Computed values

compound	space group	system	method	electronic density of states near the Fermi level (within about 0.2 eV) [states/eV per atom]
Al5Ni2Pt2Rh(110)	No. 123	film thickness 4.2 Å	PBEsol	0.612
Sn3RhLa	No. 107	-	HISS+SOC	0.269